Simulation summary

Formula & System & Method & Remark & Result \\
\hline
C dangling bond (backed by three C, a C on a Si site of the top layer) with N in place of the C near the interface of SiO2 on the polar faces of 4H-SiC (model 4) & d = 1.1 Å into 4H-SiC, interface 1: SiO2/Si-face 4H-SiC(0001) & HISS & one site in one model; one charge is only metastable; the same calculation in HSE06 missed its lab check & Fermi level above the 4H-SiC VBM at which charge states +2 and +1 have equal formation energy -0.42 eV; Fermi level above the 4H-SiC VBM at which charge states 0 and -1 have equal formation energy 3.68 eV; Fermi level above the 4H-SiC VBM at which charge states -1 and -2 have equal formation energy 3.90 eV \\
O vacancy near the Al2O3/4H-SiC(0001) interface & a-Al2O3/4H-SiC(000-1) C-face, interface 2, 4.3 Å into the a-Al2O3, site bonded to 3 Al & r2SCAN & one site in one model; not converged with the cell's size; a lower structure may be missing; the same calculation in HSE06 missed its lab check & Fermi level above the 4H-SiC VBM at which charge states +2 and 0 have equal formation energy 1.08 eV \\